DFT results

With r²SCAN+rVV10, we obtain for SnLa₆Sb₂Te₃ [C2/m] a DOS-weighted average of E − EF over occupied Sn 5p states of -1.32 eV, an antimony 5s occupation number per atom of 1.5, a DOS-weighted average of E − EF over occupied Sb 5s states of -9.21 eV, an antimony 5p occupation number per atom of 3.7, a DOS-weighted average of E − EF over occupied Sb 5p states of -2.36 eV and a tellurium 5s occupation number per atom of 1.6.
Calculations on Sn₂AuSe₄ [Cc] with r²SCAN+rVV10 yield a DOS-weighted average of E − EF over occupied Se 4p states of -3.43 eV.
Calculations on Bi₂In₂Sr₂P [C2/m] with r²SCAN+rVV10 yield a DOS-weighted average of E − EF over occupied Bi 6p states of -2.29 eV, a phosphorus 3p occupation number per atom of 4.4 and a DOS-weighted average of E − EF over occupied P 3p states of -2.45 eV.
Calculations on ordered Y₃GeSe₁.₅S₀.₅ [C2/m] with DFT (r2SCAN) yield a DOS-weighted average of E − EF over occupied Se 4p states of -4.71 eV, a sulfur 3p occupation number per atom of 4.7 and a DOS-weighted average of E − EF over occupied S 3p states of -5.26 eV.
With r²SCAN+rVV10, we obtain for CrAgTl₂S₄ [C2/c] a DOS-weighted average of E − EF over occupied Cr 3d states of -3.01 eV, a sulfur 3p occupation number per atom of 4.5 and a DOS-weighted average of E − EF over occupied S 3p states of -2.96 eV.
Calculations on Sn₄SbTeSe₂ [P2/m] with r²SCAN+rVV10 yield a DOS-weighted average of E − EF over occupied Sb 5p states of -2.65 eV, a tellurium 5s occupation number per atom of 1.8, a DOS-weighted average of E − EF over occupied Te 5s states of -11.55 eV, a tellurium 5p occupation number per atom of 4.3, a DOS-weighted average of E − EF over occupied Te 5p states of -3.08 eV and a selenium 4p occupation number per atom of 4.4.
With r²SCAN+rVV10, we obtain for Bi₃GaBa₂ [Pmm2] a DOS-weighted average of E − EF over occupied Bi 6s states of -10.80 eV, a bismuth 6p occupation number per atom of 3.8 and a DOS-weighted average of E − EF over occupied Bi 6p states of -2.32 eV.
With r²SCAN+rVV10, we obtain for GaSbS [Cmc2₁] a DOS-weighted average of E − EF over occupied Sb 5p states of -2.82 eV, a sulfur 3p occupation number per atom of 4.6 and a DOS-weighted average of E − EF over occupied S 3p states of -4.27 eV.
With DFT (r2SCAN), we obtain for Y₄SiAsS₂ [P2/m] a DOS-weighted average of E − EF over occupied As 4p states of -3.07 eV, a sulfur 3p occupation number per atom of 4.7 and a DOS-weighted average of E − EF over occupied S 3p states of -4.95 eV.
Calculations on Bi₃Sn₂In₂ [Cmmm] with r²SCAN+rVV10 yield a DOS-weighted average of E − EF over occupied Sn 5p states of -2.97 eV, a bismuth 6s occupation number per atom of 1.8, a DOS-weighted average of E − EF over occupied Bi 6s states of -10.78 eV, a bismuth 6p occupation number per atom of 3.1 and a DOS-weighted average of E − EF over occupied Bi 6p states of -2.71 eV.
Calculations on FeAlSb6 [C2/m] with r²SCAN+rVV10 yield a DOS-weighted average of E − EF over occupied Sb 5p states of -3.07 eV.
Calculations on PbTlK₂Br₆ [P2₁/c] with r²SCAN+rVV10 yield a DOS-weighted average of E − EF over occupied Pb 6s states of -7.09 eV, a lead 6p occupation number per atom of 1.5, a bromine 4p occupation number per atom of 5.5 and a DOS-weighted average of E − EF over occupied Br 4p states of -2.22 eV.
Calculations on La₄GeTeS₂ [P2/m] with r²SCAN+rVV10 yield a DOS-weighted average of E − EF over occupied Ge 4p states of -1.38 eV, a tellurium 5s occupation number per atom of 1.5, a DOS-weighted average of E − EF over occupied Te 5s states of -11.95 eV, a tellurium 5p occupation number per atom of 4.3, a DOS-weighted average of E − EF over occupied Te 5p states of -3.67 eV and a sulfur 3p occupation number per atom of 4.6.
With r²SCAN+rVV10, we obtain for Rh4InBi12 [Im-3] a DOS-weighted average of E − EF over occupied Bi 6s states of -11.13 eV, a bismuth 6p occupation number per atom of 3.1 and a DOS-weighted average of E − EF over occupied Bi 6p states of -3.03 eV.
Calculations on SnIrSe4 [C2/m] with r²SCAN+rVV10 yield a DOS-weighted average of E − EF over occupied Se 4p states of -2.84 eV.
With r²SCAN+rVV10, we obtain for In₄AsSe₃ [I4/mmm] a DOS-weighted average of E − EF over occupied As 4p states of -3.25 eV, a selenium 4p occupation number per atom of 4.5 and a DOS-weighted average of E − EF over occupied Se 4p states of -3.98 eV.
With r²SCAN+rVV10, we obtain for NpRhKSe₃ [P2₁/m] a DOS-weighted average of E − EF over occupied Np 5f states of -0.76 eV, a selenium 4p occupation number per atom of 4.5 and a DOS-weighted average of E − EF over occupied Se 4p states of -3.10 eV.
Calculations on NpSrAs₂ [R3̄m] with r²SCAN+rVV10 yield a DOS-weighted average of E − EF over occupied As 4p states of -1.46 eV.
With r²SCAN+rVV10, we obtain for Na3SrEu2Sb2As [Amm2] a DOS-weighted average of E − EF over occupied Sb 5p states of -2.30 eV, an arsenic 4s occupation number per atom of 1.7, a DOS-weighted average of E − EF over occupied As 4s states of -10.49 eV, an arsenic 4p occupation number per atom of 4.5 and a DOS-weighted average of E − EF over occupied As 4p states of -2.36 eV.
With r²SCAN+rVV10, we obtain for Hf₃ScTe₈ [R3̄m] a DOS-weighted average of E − EF over occupied Te 5p states of -2.22 eV.
With DFT (r2SCAN), we obtain for PbHf₂C MAX phase a DOS-weighted average of E − EF over occupied C 2p states of -4.10 eV.
With DFT (r2SCAN), we obtain for Y₆As₂PSe₃ [C2/m] a DOS-weighted average of E − EF over occupied P 3p states of -3.50 eV, a selenium 4p occupation number per atom of 4.7 and a DOS-weighted average of E − EF over occupied Se 4p states of -4.82 eV.
With DFT (r2SCAN), we obtain for Cr₃GaS₆ [P3m1] a DOS-weighted average of E − EF over occupied S 3p states of -3.53 eV.
Calculations on VZrCuS₄ [Imma] with DFT (r2SCAN) yield a DOS-weighted average of E − EF over occupied S 3p states of -3.57 eV.